Calculated properties

At the G0W0 from r2SCAN (with r2SCAN's spin-orbit coupling added) level, LiSnBr3 in R3c shows a calculated least direct gap by G0W0 with spin-orbit coupling of 4.79 eV and a calculated excess of the least direct gap over the band gap by G0W0 with spin-orbit coupling of 0.02 eV.